First-principles data

DFT-r2SCAN run on SiO2 (space group Ibam), Fe-on-Si substitution (site 2 of 2), 1 of 12 replaced finished: calculated HOMO-LUMO energy gap ΔEHL = 0.290 eV